r²SCAN predicts that a complex of C substituting for Si and C substituting for N in beta-Si₃N₄ (charge +2, C1 but nearly Cs symmetry, atom: the defect's C with the shorter distance to its nearest N, with 2 N and 1 C as neighbours) has a maximum eigenvalue of the atom's 3×3 on-site Hessian block (all other atoms frozen) of 54.9 eV/Å², a self-force constant along the middle principal axis with the rest of the lattice frozen of 50.6 eV/Å² and an on-site force constant along the softest direction (all other atoms fixed) of 19.6 eV/Å².
r²SCAN predicts that a complex of a H interstitial defect and a substitutional N impurity in diamond cubic Si (charge 0, C3v symmetry, atom: the defect's H, with 1 Si as neighbours) has a maximum eigenvalue of the atom's 3×3 on-site Hessian block (all other atoms frozen) of 18.4 eV/Å², a self-force constant along the middle principal axis with the rest of the lattice frozen of 1.21 eV/Å², an on-site force constant along the softest direction (all other atoms fixed) of 1.21 eV/Å² and a harmonic zero-point energy difference (H minus D) of 60 meV.